Calculated properties

rhombohedral Ti2B2C (R-3m) by phonons alone in PBEsol, at 300 K -> electronic mean free path ℓ at T = 300 K 44.2 nm
trigonal SnSb4Te7 (P-3m1) by r2SCAN+rVV10 -> atomic volume 32.6 Å³/atom